DFT results

We ran r2SCAN with HSE06 band edges on a cobalt-site vacancy (VCo) in TaCoSr2O6 (space group Fm-3m, #225) (in the growth limit that most favours this defect) (remark: further charges may be stable) and found that its charge-state +1 formation energy (EF at the VB maximum) is 4.60 eV, its charge-state -1 formation energy (EF at the VB maximum) is 7.78 eV and its charge-state -3 formation energy (EF at the VB maximum) is 9.50 eV. We ran r2SCAN with HSE06 band edges on a calcium-site vacancy (VCa) in monoclinic CaGe2O5 and found that its (2+/+) defect level above the top of the valence band is 0.18 eV, its (2+/+) defect level below the bottom of the conduction band is 4.45 eV, its (−/2−) defect level above the top of the valence band is 1.60 eV and its (−/2−) defect level below the bottom of the conduction band is 3.03 eV.